formula	space group	system	functional	result
rhombohedral Ti₄VAl₂C₃	R3̄m, rhombohedral	B substitutional on C (B(C)) (next to 3 Ti and 3 V), 1 in 12	r2SCAN meta-GGA	a 3.046 Å; cell length c 47.99 Å; ⟨d_NN⟩ (dopant site, 6-fold coordination) 2.129 Å; ΔV_atom/V_atom 0.547 %
orthorhombic ordered Ta₀.₅Nb₀.₅As	Imm2, orthorhombic	under -2.4% of biaxial strain in the (001) plane ({001} on the underlying tetragonal axes)	GGA-PBEsol	a 3.344 Å; b-axis lattice constant 3.363 Å; cell length c 11.93 Å
rhombohedral La₈SnBi₄Te₃	R3̄m, rhombohedral	Mo substitutional on Bi (Mo(Bi)) (site 1 of 2), 1 in 8	r2SCAN meta-GGA	a 9.301 Å; cell length c 22.76 Å; ⟨d_NN⟩ (dopant site, 6-fold coordination) 3.028 Å; ΔV_atom/V_atom -0.830 %
triclinic ordered In₀.₇₅Ga₀.₂₅P₀.₂₅As₀.₇₅	P1, triclinic	-	r2SCAN meta-GGA	a 4.205 Å; b-axis lattice constant 7.282 Å; cell length c 7.285 Å
tetragonal PtAgCu₆	P4/mmm, tetragonal	Pd substitutional on Ag (Pd(Ag)), 1 in 4	r2SCAN meta-GGA	a 3.699 Å; cell length c 7.391 Å; ⟨d_NN⟩ (dopant site, 12-fold coordination) 2.609 Å; ΔV_atom/V_atom -0.541 %
rhombohedral PbBi₂SnO₆	R3̄, rhombohedral	-	r2SCAN meta-GGA	a 6.283 Å; cell length c 14.36 Å
tetragonal ordered LaSe₀.₈S₀.₂	I4/mmm, tetragonal	-	r2SCAN meta-GGA	a 4.290 Å; cell length c 30.31 Å; density ρ 6.205 g/cm^3; average distance from each atom to its closest neighbor 3.001 Å; minimum nearest-neighbour distance 2.926 Å
tetragonal TiCo₂Al₂	I4/mmm, tetragonal	Hf substitutional on Ti (Hf(Ti)), 1 in 5	GGA-PBEsol	a 2.781 Å; cell length c 17.05 Å; ⟨d_NN⟩ (dopant site, 12-fold coordination) 2.853 Å; ΔV_atom/V_atom 1.493 %
rhombohedral Ti₄WC₄N	R3̄m, rhombohedral	-	r2SCAN meta-GGA	a 3.048 Å; cell length c 37.40 Å
famatinite Cu₃SbS₄	-	Pd substitutional on Sb (Pd(Sb)), 1 in 4	r2SCAN meta-GGA	a 5.349 Å; cell length c 10.61 Å; ⟨d_NN⟩ (dopant site, 4-fold coordination) 2.330 Å; ΔV_atom/V_atom -2.035 %
Sc2RuAl3	P63/mmc	-	r2SCAN meta-GGA	a 5.276 Å; cell length c 8.537 Å
tetragonal Y₂GaSi₂	P4/mbm, tetragonal	-	r2SCAN meta-GGA	a 6.962 Å; cell length c 4.241 Å